Computed values

Ca3Y5Se8 in R-3m was studied in r²SCAN, where its unscreened Drude ħω_p equals 4.28 eV, its lowest principal unscreened plasma frequency equals 3.99 eV, its lowest bulk plasmon energy equals 2.19 eV, its energy width of the transparent range above the plasmon equals 0.00 eV, its −ε′/ε″ (633 nm) equals 0.90 and its total solar absorptance of an opaque surface equals 45 %. MgZrRhCu in F-43m was studied in r²SCAN, where its unscreened Drude ħω_p equals 5.16 eV, its lowest bulk plasmon energy equals 13.08 eV, its total solar absorptance of an opaque surface equals 42 %, its daylight transmittance of a 10 nm film equals 34 % and its mean ε2 over 800–2500 nm (interband only, no Drude term) equals 28. Al4 Ir3 Rh1 in I4/mmm was studied in r²SCAN, where its unscreened Drude ħω_p equals 4.36 eV, its lowest principal unscreened plasma frequency equals 4.23 eV, its lowest bulk plasmon energy equals 21.33 eV, its total solar absorptance of an opaque surface equals 48 %, its daylight transmittance of a 10 nm film equals 32 % and its bandwidth of hyperbolic dispersion equals 0.00 eV. Ir2 W1 in Cmcm was studied in r²SCAN, where its unscreened Drude ħω_p equals 5.76 eV, its lowest principal unscreened plasma frequency equals 4.17 eV, its total solar absorptance of an opaque surface equals 40 %, its daylight transmittance of a 10 nm film equals 13 %, its bandwidth of hyperbolic dispersion equals 0.00 eV and its mean ε2 over 800–2500 nm (interband only, no Drude term) equals 28. Cu1 S8 Zr4 in F-43m was studied in r²SCAN, where its unscreened Drude ħω_p equals 2.38 eV, its lowest bulk plasmon energy equals 0.78 eV, its energy width of the transparent range above the plasmon equals 0.32 eV, its total solar absorptance of an opaque surface equals 70 %, its daylight transmittance of a 10 nm film equals 40 % and its mean ε2 over 800–2500 nm (interband only, no Drude term) equals 1.1. Within r²SCAN, C3 Si3 V4 Zr2 in C2/c is found to have an unscreened Drude ħω_p of 2.31 eV, a lowest principal unscreened plasma frequency of 1.91 eV, a lowest bulk plasmon energy of 21.09 eV, a total solar absorptance of an opaque surface of 43 %, a daylight transmittance of a 10 nm film of 26 % and a bandwidth of hyperbolic dispersion of 0.00 eV. Within r²SCAN, Mg1 Pt1 Zn1 in P-6m2 is found to have an unscreened Drude ħω_p of 7.31 eV, a lowest principal unscreened plasma frequency of 5.10 eV, a lowest bulk plasmon energy of 13.92 eV, a −ε′/ε″ (633 nm) of 0.22, a total solar absorptance of an opaque surface of 32 % and a daylight transmittance of a 10 nm film of 22 %. Within r²SCAN, ScPdGa in Pnma is found to have an unscreened Drude ħω_p of 4.65 eV, a lowest principal unscreened plasma frequency of 3.73 eV, a lowest bulk plasmon energy of 13.26 eV, a −ε′/ε″ (633 nm) of 0.22, a total solar absorptance of an opaque surface of 42 % and a daylight transmittance of a 10 nm film of 34 %. Mo3 Nb2 V2 in C2/m was studied in r²SCAN, where its unscreened Drude ħω_p equals 5.76 eV, its lowest principal unscreened plasma frequency equals 4.94 eV, its lowest bulk plasmon energy equals 10.97 eV, its −ε′/ε″ (633 nm) equals 0.16, its total solar absorptance of an opaque surface equals 32 % and its daylight transmittance of a 10 nm film equals 15 %. rock-salt ScS in Fm-3m was studied in r²SCAN, where its unscreened Drude ħω_p equals 6.70 eV, its lowest bulk plasmon energy equals 2.85 eV, its energy width of the transparent range above the plasmon equals 0.77 eV, its −ε′/ε″ (633 nm) equals 2.7, its total solar absorptance of an opaque surface equals 25 % and its daylight transmittance of a 10 nm film equals 77 %. Within r²SCAN, Pd9 Pt1 Zn2 in P4/mmm is found to have an unscreened Drude ħω_p of 4.51 eV, a lowest principal unscreened plasma frequency of 3.50 eV, a −ε′/ε″ (633 nm) of 0.84, a total solar absorptance of an opaque surface of 27 %, a daylight transmittance of a 10 nm film of 25 % and a bandwidth of hyperbolic dispersion of 0.00 eV. Within r²SCAN, Ru2Zn2P in P4/mbm is found to have an unscreened Drude ħω_p of 4.01 eV, a lowest principal unscreened plasma frequency of 2.47 eV, a lowest bulk plasmon energy of 16.41 eV, a total solar absorptance of an opaque surface of 48 %, a daylight transmittance of a 10 nm film of 26 % and a bandwidth of hyperbolic dispersion of 1.12 eV. Within r²SCAN, Au2 Sc2 Zr1 in P4/mbm is found to have an unscreened Drude ħω_p of 2.36 eV, a lowest principal unscreened plasma frequency of 2.28 eV, a lowest bulk plasmon energy of 13.20 eV, a −ε′/ε″ (633 nm) of 0.37, a total solar absorptance of an opaque surface of 39 % and a daylight transmittance of a 10 nm film of 31 %. Hf1 Ni2 Pt1 in P4/mmm was studied in r²SCAN, where its unscreened Drude ħω_p equals 2.59 eV, its lowest principal unscreened plasma frequency equals 2.25 eV, its lowest bulk plasmon energy equals 9.02 eV, its onset of interband transitions equals 0.66 eV, its total solar absorptance of an opaque surface equals 42 % and its daylight transmittance of a 10 nm film equals 11 %. Co4 La1 P4 Y1 in P4/mmm was studied in r²SCAN, where its unscreened Drude ħω_p equals 3.93 eV, its lowest bulk plasmon energy equals 17.87 eV, its total solar absorptance of an opaque surface equals 48 %, its daylight transmittance of a 10 nm film equals 33 %, its bandwidth of hyperbolic dispersion equals 0.00 eV and its mean ε2 over 800–2500 nm (interband only, no Drude term) equals 25. Within r²SCAN, CePrN2 in R-3m is found to have an unscreened Drude ħω_p of 2.51 eV, a lowest principal unscreened plasma frequency of 1.95 eV, a lowest bulk plasmon energy of 12.52 eV, a total solar absorptance of an opaque surface of 65 %, a daylight transmittance of a 10 nm film of 58 % and a bandwidth of hyperbolic dispersion of 0.00 eV.